The (401) surface of Ca5Au2Pb4 (Pbam) was studied in r²SCAN, where its γ_surf equals 0.66 J m⁻².

AlHf3C2 (P-3m1, #164) was studied in r²SCAN, where its modulus of rigidity (G) equals 132 GPa and its elastic modulus equals 315 GPa.

Zr8Nb8SnSb7 (P4mm) was studied in r²SCAN, where its magnetization M equals 0.00 μB per atom.

Within HSE06, Sr2As7I (P21/m) is found to have a computed minimum direct band gap of 1.75 eV.